Computed values

compound  space group  functional  atomic volume [Å³ per atom]
K₂GaBC₂  C2/m  r2SCAN+D3(BJ)  14.4